Simulation summary

r2SCAN+rVV10 run on amorphous Si80Mg20 oxide (remark: a learned potential made the glass; this method failed its lab check; its conductivities tend to be low) finished: thermal conductivity at 600 K from Allen-Feldman theory = 1.13 W m⁻¹ K⁻¹
r2SCAN+rVV10 run on non-crystalline In12.7Zn9.4W7.2Sn6.9O63.8 (remark: a learned potential made the glass; this method failed its lab check; its conductivities tend to be low) finished: thermal conductivity at 600 K from Allen-Feldman theory = 0.789 W m⁻¹ K⁻¹
r2SCAN+rVV10 run on amorphous (La2O3)0.457(Al2O3)0.267(TiO2)0.276 (remark: a learned potential made the glass; this method failed its lab check; its conductivities tend to be low) finished: thermal conductivity at 100 K from Allen-Feldman theory = 0.388 W m⁻¹ K⁻¹, thermal conductivity at 150 K from Allen-Feldman theory = 0.529 W m⁻¹ K⁻¹, thermal conductivity at 200 K from Allen-Feldman theory = 0.629 W m⁻¹ K⁻¹, thermal conductivity at 250 K from Allen-Feldman theory = 0.699 W m⁻¹ K⁻¹, thermal conductivity at 400 K from Allen-Feldman theory = 0.809 W m⁻¹ K⁻¹, thermal conductivity at 500 K from Allen-Feldman theory = 0.844 W m⁻¹ K⁻¹
r2SCAN+rVV10 run on amorphous Si53C47 (at.%, ρ = 2.259 g/cm³) (remark: a learned potential made the glass; this method failed its lab check; its conductivities tend to be low) finished: thermal conductivity at 100 K from Allen-Feldman theory = 0.419 W m⁻¹ K⁻¹, thermal conductivity at 150 K from Allen-Feldman theory = 0.638 W m⁻¹ K⁻¹, thermal conductivity at 200 K from Allen-Feldman theory = 0.784 W m⁻¹ K⁻¹, thermal conductivity at 250 K from Allen-Feldman theory = 0.881 W m⁻¹ K⁻¹, thermal conductivity at 400 K from Allen-Feldman theory = 1.02 W m⁻¹ K⁻¹, thermal conductivity at 500 K from Allen-Feldman theory = 1.06 W m⁻¹ K⁻¹
r2SCAN+rVV10 run on amorphous (Al2O3)0.293(TiO2)0.44(SiO2)0.227(La2O3)0.04 (remark: a learned potential made the glass; this method failed its lab check; its conductivities tend to be low) finished: thermal conductivity at 600 K from Allen-Feldman theory = 1.32 W m⁻¹ K⁻¹
r2SCAN+rVV10 run on amorphous In10Ge5S85 (remark: a learned potential made the glass; this method failed its lab check; its conductivities tend to be low) finished: thermal conductivity at 100 K from Allen-Feldman theory = 0.149 W m⁻¹ K⁻¹, thermal conductivity at 150 K from Allen-Feldman theory = 0.160 W m⁻¹ K⁻¹, thermal conductivity at 200 K from Allen-Feldman theory = 0.166 W m⁻¹ K⁻¹, thermal conductivity at 250 K from Allen-Feldman theory = 0.168 W m⁻¹ K⁻¹, thermal conductivity at 400 K from Allen-Feldman theory = 0.172 W m⁻¹ K⁻¹, thermal conductivity at 500 K from Allen-Feldman theory = 0.173 W m⁻¹ K⁻¹
r2SCAN+rVV10 run on amorphous (ZnO)0.597(MgO)0.298(Al2O3)0.105 (remark: a learned potential made the glass; this method failed its lab check; its conductivities tend to be low) finished: thermal conductivity at 600 K from Allen-Feldman theory = 1.02 W m⁻¹ K⁻¹
r2SCAN+rVV10 run on amorphous Ge26Te31Se43 (remark: a learned potential made the glass; this method failed its lab check; its conductivities tend to be low) finished: thermal conductivity at 100 K from Allen-Feldman theory = 0.118 W m⁻¹ K⁻¹, thermal conductivity at 150 K from Allen-Feldman theory = 0.123 W m⁻¹ K⁻¹, thermal conductivity at 200 K from Allen-Feldman theory = 0.126 W m⁻¹ K⁻¹, thermal conductivity at 250 K from Allen-Feldman theory = 0.127 W m⁻¹ K⁻¹, thermal conductivity at 400 K from Allen-Feldman theory = 0.129 W m⁻¹ K⁻¹, thermal conductivity at 500 K from Allen-Feldman theory = 0.129 W m⁻¹ K⁻¹
r2SCAN+rVV10 run on amorphous (Al2O3)0.85(Y2O3)0.15 (remark: a learned potential made the glass; this method failed its lab check; its conductivities tend to be low) finished: thermal conductivity at 100 K from Allen-Feldman theory = 0.506 W m⁻¹ K⁻¹, thermal conductivity at 150 K from Allen-Feldman theory = 0.792 W m⁻¹ K⁻¹, thermal conductivity at 200 K from Allen-Feldman theory = 1.01 W m⁻¹ K⁻¹, thermal conductivity at 250 K from Allen-Feldman theory = 1.17 W m⁻¹ K⁻¹, thermal conductivity at 400 K from Allen-Feldman theory = 1.44 W m⁻¹ K⁻¹, thermal conductivity at 500 K from Allen-Feldman theory = 1.53 W m⁻¹ K⁻¹
r2SCAN+rVV10 run on amorphous 22.8PbO-5.8Bi2O3-13Al2O3-58.5SiO2 (mol%) (remark: a learned potential made the glass; this method failed its lab check; its conductivities tend to be low) finished: thermal conductivity at 100 K from Allen-Feldman theory = 0.313 W m⁻¹ K⁻¹, thermal conductivity at 150 K from Allen-Feldman theory = 0.427 W m⁻¹ K⁻¹, thermal conductivity at 200 K from Allen-Feldman theory = 0.507 W m⁻¹ K⁻¹, thermal conductivity at 250 K from Allen-Feldman theory = 0.566 W m⁻¹ K⁻¹, thermal conductivity at 400 K from Allen-Feldman theory = 0.668 W m⁻¹ K⁻¹, thermal conductivity at 500 K from Allen-Feldman theory = 0.705 W m⁻¹ K⁻¹
r2SCAN+rVV10 run on amorphous (La2O3)0.418(HfO2)0.44(PbO)0.071(TeO2)0.071 (remark: a learned potential made the glass; this method failed its lab check; its conductivities tend to be low) finished: thermal conductivity at 100 K from Allen-Feldman theory = 0.391 W m⁻¹ K⁻¹, thermal conductivity at 150 K from Allen-Feldman theory = 0.515 W m⁻¹ K⁻¹, thermal conductivity at 200 K from Allen-Feldman theory = 0.600 W m⁻¹ K⁻¹, thermal conductivity at 250 K from Allen-Feldman theory = 0.657 W m⁻¹ K⁻¹, thermal conductivity at 400 K from Allen-Feldman theory = 0.741 W m⁻¹ K⁻¹, thermal conductivity at 500 K from Allen-Feldman theory = 0.765 W m⁻¹ K⁻¹
r2SCAN+rVV10 run on amorphous Ge23As18Sb18Se41 (remark: a learned potential made the glass; this method failed its lab check; its conductivities tend to be low) finished: thermal conductivity at 600 K from Allen-Feldman theory = 0.157 W m⁻¹ K⁻¹
r2SCAN+rVV10 run on amorphous Ag7Ge26Te22Se45 (remark: a learned potential made the glass; this method failed its lab check; its conductivities tend to be low) finished: thermal conductivity at 600 K from Allen-Feldman theory = 0.149 W m⁻¹ K⁻¹
r2SCAN+rVV10 run on amorphous SiO0.24N1.173 (remark: a learned potential made the glass; this method failed its lab check; its conductivities tend to be low) finished: thermal conductivity at 100 K from Allen-Feldman theory = 0.480 W m⁻¹ K⁻¹, thermal conductivity at 150 K from Allen-Feldman theory = 0.784 W m⁻¹ K⁻¹, thermal conductivity at 200 K from Allen-Feldman theory = 1.02 W m⁻¹ K⁻¹, thermal conductivity at 250 K from Allen-Feldman theory = 1.20 W m⁻¹ K⁻¹, thermal conductivity at 400 K from Allen-Feldman theory = 1.53 W m⁻¹ K⁻¹, thermal conductivity at 500 K from Allen-Feldman theory = 1.64 W m⁻¹ K⁻¹
r2SCAN+rVV10 run on amorphous Si0.95Ca0.05O0.743N0.805 (remark: a learned potential made the glass; this method failed its lab check; its conductivities tend to be low) finished: thermal conductivity at 600 K from Allen-Feldman theory = 1.45 W m⁻¹ K⁻¹
r2SCAN+rVV10 run on amorphous (Ta2O5)0.481(ZrO2)0.4(SiO2)0.119 (remark: a learned potential made the glass; this method failed its lab check; its conductivities tend to be low) finished: thermal conductivity at 100 K from Allen-Feldman theory = 0.386 W m⁻¹ K⁻¹, thermal conductivity at 150 K from Allen-Feldman theory = 0.526 W m⁻¹ K⁻¹, thermal conductivity at 200 K from Allen-Feldman theory = 0.628 W m⁻¹ K⁻¹, thermal conductivity at 250 K from Allen-Feldman theory = 0.702 W m⁻¹ K⁻¹, thermal conductivity at 400 K from Allen-Feldman theory = 0.829 W m⁻¹ K⁻¹, thermal conductivity at 500 K from Allen-Feldman theory = 0.872 W m⁻¹ K⁻¹